compound, space group, system, theory, remark, result
SnGe2Se6, C2/m, -, rVV10, -, B0 36 GPa
LuGaSe₂, Pm, -, PBEsol, -, D_calc 8.129 g/cm3; avg. NN distance rNN 2.620 Å; a-axis lattice constant 3.871 Å; unit cell dimension b 4.013 Å; cell length c 5.630 Å; conventional-cell β 109.9 degrees
Zn₂HgGe₃As₆, C2, -, HSEsol, -, computed energy band gap 0.00 eV
SrFI, P4/nmm, on the lattice of BaFI, r2SCAN, -, mean distance between the strontium site and the 4 closest atoms 2.594 Å
TiMoS3Se, P3m1, +2.25% uniaxial strain along [11-20], LDA, -, average DOS within approximately ±0.2 eV of the Fermi level 0.387 states/eV per atom
Ta₃Mn, Cmmm, -, PBEsol, -, cell volume per atom 15.9 Å3/atom
anti-CdI2-type Ti₂O, P3̄m1, -, LDA, -, cell volume per atom 11.6 Å3/atom
RbNa₂Sc₃S₆, Cm, -, r2SCAN, doubtful, average electron effective mass 0.91 m0
MgSO₄, Cmcm, at p = 7.5 GPa, mBJ, -, computed energy band gap 8.85 eV
ordered Ga₀.₅Al₀.₅N, P4/mmm, "ε_[100] = -3%, uniaxial", PBEsol, -, strain energy 12.70 meV per atom; axial stress under uniaxial loading (tensile positive) -15.60 GPa
BaSrZn2SiGa, P3m1, -, PBEsol, -, B0 45 GPa
sphalerite-type CdSe, -, "under biaxial strain of +3% in the (111) plane, other dimensions fixed", r2SCAN, -, strain energy 16.84 meV per atom; mean in-plane stress (negative in compression) 3.148 GPa
Rb₃CuI₂, Immm, (001) in-plane biaxial strain of +1%, PBEsol, -, computed energy band gap 2.34 eV
SrCaAgP, F4̄3m, -, MACE-MPA-0 (machine-learned potential), without LO-TO splitting, ω_max(Γ) 141 cm^-1
Mo₃IrRhAl₃, P3m1, -, PBEsol, -, G_Hill 83.09 GPa; E_VRH 219.6 GPa; C11 329.0 GPa; C12 156.8 GPa; C13 126.2 GPa; C33 365.1 GPa
ordered GeS₁.₂₅Se₀.₇₅, Pm, fixed Pt₄S₅Se₃ cell, vdW-DF-C09, -, average DOS within approximately ±0.4 eV of the Fermi level 0.222 states/eV per atom